Computed values

Q: What does rev-vdW-DF2 give for Al-terminated Al3Ti(110) with one Ti atom 1.3 Å below the surface replaced by Ag (Ag relaxes off the site) (remark: this method missed its lab check on pure metals)?
A: The energy to replace one titanium atom with silver using the elemental solids as reservoirs is 1.44 eV and the segregation energy E_seg with respect to the same type of site at a depth of 4.0 Å (negative if this site is favoured) is -0.01 eV.

Task: estimate the r2SCAN result for a substitutional antimony impurity at the silicon site in α-quartz O2Si (P3221, no. 154) (in its lowest form at each charge) (remark: not checked against measurements).
Answer: minimum principal component of the elastic dipole tensor, charge state +1, Fermi level at the valence band maximum (positive for expansion) -1.5 eV, P2 (principal elastic dipole components ordered P1 ≤ P2 ≤ P3, positive = expansive), q = +1, EF = E_VBM 2.0 eV and largest principal value of the elastic dipole tensor in charge state +1 with the Fermi level at the VBM (positive for lattice expansion) 2.4 eV

Task: estimate the scalar-relativistic r2SCAN result for an isolated neutral V–Cs atom pair (lowest electronic state found, positive if the Cs end is positive).
Answer: net electric dipole at a pair distance of 0.3 Å 2.03 D, net electric dipole at a pair distance of 0.35 Å 0.16 D, net electric dipole at a pair distance of 0.4 Å -2.08 D, net electric dipole at a pair distance of 0.45 Å -1.88 D, net electric dipole at a pair distance of 0.5 Å -1.74 D and net electric dipole at a pair distance of 0.6 Å -1.83 D

Task: estimate the LAK + Boltzmann transport with a constant mean free path result for Cu3Ti (Pmmn, no. 59) (r2SCAN structure, axes a < c < b) (remark: not checked against measurements).
Answer: three-axis-averaged transverse orbital Δρ/ρ(0) at Bℓ = 100 T nm (ℓ the mean free path) 1.3 %, three-axis-averaged transverse orbital Δρ/ρ(0) at Bℓ = 1000 T nm (ℓ the mean free path) 28 %, ordinary (orbital) longitudinal magnetoresistance averaged over three axes at a field–mean-free-path product of 100 T nm 0.73 % and ordinary (orbital) longitudinal magnetoresistance averaged over three axes at a field–mean-free-path product of 1000 T nm 12 %

Q: What does r2SCAN+rVV10 give for an O atom (in C2H5O; bonded to C, and to 2 Hf of the surface) of reacted EtOH (split into C2H5O (on Hf) and H (on O)) on bare, unpassivated (001) surface of the monoclinic polymorph of HfO2 (coverage 0.95 per nm²) (remark: the surface is metastable, as it has a lower form; other products may be lower)?
A: The O–C bond length is 1.44 Å, the shortest O–Hf bond length to the surface is 2.06 Å, the O-Hf bond length to surface (max) is 2.20 Å and the perpendicular height above the outermost heavy atom of the adsorbate-free substrate is 0.1 Å.

Task: estimate the ωB97X-D3(BJ) result for gaseous Bi(OMe)3 (name: trimethoxobismuth).
Answer: bismuth–oxygen distance (centre to ligand) 2.045 Å and O–Bi–O angle 97 °

Q: What does PBEsol on r2SCAN geometries give for a substitutional nickel impurity at the titanium site in NTi (Fm-3m, no. 225) (rich limits set by the pure elements or spontaneous vacancies, ignoring other compounds) (remark: not checked against measurements; may not be converged with the cell's size)?
A: The defect formation energy of dissolved Ni, Ti-rich chemical potentials, bulk Ni reference is 3.80 eV and the defect formation energy of dissolved Ni, N-rich chemical potentials, bulk Ni reference is 1.27 eV.

Q: What does RPBE-D3//r2SCAN+rVV10 give for XeF2 adsorbed on amorphous Al2O3 (F: 7.2 nm⁻²) (coverage 0.90 per nm², reacted: split into Xe (unbound) and 2 × F (on Al), 2 Xe-F bonds opened) (remark: not checked against measurements; one small patch, and a learned potential made the glass; the surface is metastable, as it has a lower form; other products may be lower)?
A: The reactive adsorption energy from the gas (negative if exothermic) is -2.70 eV.

Q: What does PBEsol on r2SCAN geometries give for 1/2[1-10](111) slip in CoSi2 (Fm-3m, no. 225) (between atomic planes 1.53 Å apart) (remark: not checked against measurements)?
A: The γus (normal and lateral relaxation) is 1419 mJ/m².

Q: What does HSE06-D3(BJ)//r2SCAN+rVV10 give for the etch step (*Si)3Si• + HBr(g) → (*Si)3SiBr + H(g) (the dangling bond taking Br from HBr) on Si(111) with a full layer of F, one on each top Si atom (1.15 nm² cell) (remark: this method missed its lab check on barriers; semilocal DFT tends to lower or remove radicals' barriers)?
A: The Ea from the adsorbed state is 0.69 eV, the TS energy relative to separated reactants is 0.36 eV, the reverse barrier from the adsorbed products is 0.15 eV and the overall barrier height with desorption, max(Ej − Ei) for state j after state i is 0.69 eV.

Q: What does r2SCAN-D4//PBE0-D3(BJ) give for the gas-phase reaction VEt4 → VEt3 + Et?
A: The DH_298 (bond dissociation enthalpy) is 191.4 kJ/mol.

Task: estimate the optB88-vdW//rev-vdW-DF2 result for Ru(PF3)* dissociation into Ru* and PF3* on P-precovered Ru(0001) (5.9 P/nm²) (1.02 nm² cell) (remark: this method puts whole depositions too far uphill; the surface itself rearranges; an adsorbed state may be short-lived).
Answer: reaction energy at infinite separation of the adsorbed species 0.25 eV

Q: What does r2SCAN+rVV10//rev-vdW-DF2 give for Mo(NH)(CO)3* on the Mo/N-terminated β-Mo2N(001) surface (remark: the same calculation in rev-vdW-DF2 missed its lab check)?
A: The ΔE_form, energy zero set by solid Mo and CH4, H2O, NH3 and H2 gases is 3.49 eV.

Q: What does rev-vdW-DF2 give for CH2CCH2 adsorbed on Cu(111) (remark: this method missed its lab check on binding energies)?
A: The harmonic ΔG_ads at 200 °C, 10 Pa is 0.62 eV, the harmonic ΔG_ads at 300 °C, 10 Pa is 0.88 eV and the harmonic ΔG_ads at 400 °C, 10 Pa is 1.13 eV.

Q: What does harmonic transition-state theory on optB88-vdW//rev-vdW-DF2 give for surface decomposition of Al(C2H5)F2* to Al(C2H5)F* + F* on the Al termination of RuAl(100) (remark: the same calculation in rev-vdW-DF2 missed its lab check on barriers)?
A: The log10(kf/s⁻¹) at 200 °C is 2.2, the log10(kf/s⁻¹) at 300 °C is 4.2, the log10(kf/s⁻¹) at 400 °C is 5.5, the 300 °C reverse rate constant per site at unit coverages, log10(k/s⁻¹) is 10.3 and the log10 γ at 300 °C, γ = reaction probability per gas-surface collision is 0.0.

Task: estimate the rev-vdW-DF2//r2SCAN+rVV10 result for the reaction GaCl3(g) + H* → GaCl2* + HCl(g) (exchange with a surface group; the two bonds swap partners) at a surface Ge atom next to Si on H-terminated Si(001)-(2×1) (2.36 nm² cell) (remark: not checked against measurements).
Answer: Ea from the adsorbed state 1.01 eV, transition state energy with respect to the isolated reactants 0.36 eV, reverse barrier from the adsorbed products 0.74 eV and overall kinetic barrier for reaction and desorption (largest cumulative climb between any state and a later one) 1.01 eV

Task: estimate the r2SCAN result for a Ga atom (bonded to 5 O; 2.75 Å from the defect) at an O vacancy (charge +2; the missing O was bonded to 1 In and 2 Ga; nearest metals Ga at 2.1 Å, In at 2.3 Å, Ga at 2.8 Å, In at 3.4 Å and Ga at 3.4 Å) in amorphous In-Ga oxide (In:Ga = 3:1) (remark: not checked against measurements; a learned potential made the glass; includes a lasting rearrangement of the glass; without the cell's charged background, about 0.2 eV higher per unit of positive charge; with the core hole its sign may differ).
Answer: initial-state gallium 1s core-electron binding energy minus its mean value in the film without defects -0.06 eV and initial-state ΔBE(Ga 1s) vs. the same atom without the defect 0.26 eV

Q: What does PBE0-D3(BJ)/SMD//B3LYP-D4 give for the cleavage of the Y–O bond by H3PO4 in water for the Y(OH)F(H2O)-OY(OH)2(H2O) cluster model of Y2O3 (3 further explicit waters, etchant at 1 mol/L, an alternative to the lowest path found, a path on which the metal first binds the new group) (remark: this method missed its lab check; rough, as a constrained structure stands in for a saddle; the metal has fewer neighbors than in many solids, so may react far more easily than its film; the metal may hold too few waters; ωB97M-V's barriers on metals are below measured ones; forms with a further bridge, which can be much lower, were left out)?
A: The activation free energy at 25 °C (largest rise from the reactants or any earlier minimum) is 28.9 kJ/mol.

Q: What does rev-vdW-DF2 give for W substituting for Zr in free-standing monolayer 1T-ZrS2 (remark: a lower bound, as the guest's own compounds aren't counted; not checked against measurements)?
A: The energy of formation when neutral, zirconium-rich, taking tungsten from its bcc crystal is 4.19 eV and the energy of formation when neutral, sulfur-rich, taking tungsten from its bcc crystal is -0.50 eV.

Q: What does PBEsol give for the band of the Si-C stretch of CH3 bonded to Si (mixed with the rock of CH3 bonded to Si; 2 modes per cell) at the reacting site after the step O-H* + SiMe3(NMe2) → O-SiMe3* + HNMe2 on 4H-SiC(0001) passivated with one OH group per surface silicon (1.0 nm² cell) (remark: not checked against measurements; an idealized termination; the product may have lower forms; rough, from few k-points)?
A: The total in-plane IR intensity per cell (both components added) is 1.8 km/mol.

Task: estimate the rev-vdW-DF2//r2SCAN+rVV10 result for EtI adsorbed on diamond(100)-(2×1), with one H on each dimer atom (coverage 0.99 per nm², intact) (remark: not checked against measurements).
Answer: ΔE_ads (negative means binding) -0.31 eV

Q: What does HSE06 give for a substitutional silver impurity at the gallium site in GaInO4Zn (P2/m, no. 10) (Ga and Zn ordered in rows, charge -1, spin 1/2, about Cs symmetry, nucleus: O with 1 Ag at 2.09 Å and 3 In at 2.16 to 2.19 Å, 2.09 Å from the atom with the most spin)?
A: The ¹⁷O A_iso is -53.5 MHz, the ¹⁷O axial hyperfine parameter b with A∥ = a + 2b is -19.9 MHz, the eQV_zz/h at the ¹⁷O nucleus is -2.05 MHz, the EFG asymmetry parameter η is 0.08, the spin density integrated over the atom's Voronoi cell is 0.119 electrons and the net s-electron spin within the atom's projector augmented-wave sphere is 0.007 electrons.

Q: What does rev-vdW-DF2 give for the band of the bend of OH bonded to two Zr (the higher in wavenumber of 2 such; 3 modes per cell) on hydroxylated m-ZrO2(-111) with 2.3 terminal OH, 2.3 bridging OH and 2.3 adsorbed H2O per nm² (1.3 nm² cell) (remark: such values missed their lab check in r2SCAN+rVV10)?
A: The ω_harm (intensity-weighted mean) is 906 1/cm.

Task: estimate the r2SCAN+rVV10 result for a free-standing (010) film of 6 cation layers cut from polar orthorhombic (Pca21) Hf0.5Zr0.5O2 (polar axis c, Hf and Zr in alternate planes, with 1 × (O replaced by 2 Cl) on each face per 27 Å² cell) (remark: not checked against measurements).
Answer: cation-plane spacing d(1–2), numbered from the outermost plane, mean of top and bottom 2.330 Å, cation-plane spacing d(2–3), numbered from the outermost plane, mean of top and bottom 2.698 Å and cation-plane spacing d(3–4), numbered from the outermost plane, mean of top and bottom 2.338 Å